Simulation summary

The (10-10) surface of HoGa3 in P63/mmc was studied in r²SCAN, where its specific surface energy equals 1.1 J m⁻². The (100) face of V2P4S13 in #2 was studied in r²SCAN+rVV10, where its specific surface energy equals 0.3 J m⁻². The (010) face of SnSi23Se48 in #5 was studied in r²SCAN+rVV10, where its specific surface energy equals 0.1 J m⁻². The (112) surface of CeZn2Al2 in I4/mmm was studied in r²SCAN, where its specific surface energy equals 1.2 J m⁻².